DFT results

GaBNP, sheet by DFT (r2SCAN) → lattice parameter along the a axis 3.238 Å, lattice parameter b 5.634 Å, z_max − z_min of the atomic positions 3.273 Å
KPO2H2 (space group No. 15), silicon substituting for phosphorus (Si_P), 1 out of 4 by hybrid DFT (HSE06) → lattice parameter along the a axis 7.398 Å, lattice parameter b 7.522 Å, unit-cell parameter c 7.283 Å, mean distance between the dopant and its 4 nearest neighbours 1.555 Å, relative change in volume per atom 1.287 %
LaSbP2 (space group Cm), Ba substituting for La, 11.1% Ba by DFT (r2SCAN) → lattice parameter along the a axis 11.47 Å, lattice parameter b 3.982 Å, unit-cell parameter c 4.408 Å, mean distance between the dopant and its 9 nearest neighbours 3.277 Å, relative change in volume per atom 1.629 %
NiSi2 (space group Fm-3m), Rh substituting for Si, 1 in 32 by DFT (r2SCAN) → lattice parameter along the a axis 5.379 Å, mean distance between the dopant and its 4 nearest neighbours 2.530 Å, relative change in volume per atom -0.031 %
Ca2OsInO6 (space group No. 14), aluminum substituting for indium (Al_In), 1 out of 4 by hybrid DFT (HSE06) (remark: not the ground state) → lattice parameter along the a axis 5.443 Å, lattice parameter b 5.609 Å, unit-cell parameter c 9.476 Å, mean distance between the dopant and its 6 nearest neighbours 1.982 Å, relative change in volume per atom -2.733 %
Zr3AlC2 MAX phase (space group P63/mmc), Ti substituting for Zr (3-fold site), 1 in 24 by DFT (r2SCAN) → lattice parameter along the a axis 3.327 Å, unit-cell parameter c 19.86 Å, mean distance between the dopant and its 3 nearest neighbours 2.139 Å, relative change in volume per atom -0.890 %
ordered MoCoGe0.25Si0.75 (space group No. 5) by DFT (r2SCAN) → lattice parameter along the a axis 4.821 Å, lattice parameter b 8.215 Å, unit-cell parameter c 7.427 Å
La6As2P3Se (space group No. 2) by DFT (r2SCAN) → lattice parameter along the a axis 4.320 Å, lattice parameter b 8.664 Å, unit-cell parameter c 9.672 Å
α-tungsten diphosphide, tin substituting for phosphorus (Sn_P) (8-fold site), 1 out of 24 by DFT (r2SCAN) → lattice parameter along the a axis 8.593 Å, lattice parameter b 3.210 Å, unit-cell parameter c 7.483 Å, mean distance between the dopant and its 8 nearest neighbours 2.765 Å, relative change in volume per atom 1.808 %
Mo2CrIr5 (space group No. 38) by DFT (r2SCAN) → lattice parameter along the a axis 4.347 Å, lattice parameter b 5.454 Å, unit-cell parameter c 9.528 Å
Sc3IrGa3 (space group No. 12), tin substituting for gallium (Sn_Ga) (next to 1 Ga and 3 Ir), 1 out of 18 by DFT (r2SCAN) → lattice parameter along the a axis 10.13 Å, lattice parameter b 4.036 Å, unit-cell parameter c 13.70 Å, mean distance between the dopant and its 4 nearest neighbours 2.689 Å, relative change in volume per atom 1.098 %
antiperovskite Ca3SnO (space group No. 221), bismuth substituting for tin (Bi_Sn), 25% Bi doping by DFT (r2SCAN) → lattice parameter along the a axis 4.821 Å, mean distance between the dopant and its 12 nearest neighbours 3.445 Å, relative change in volume per atom 0.216 %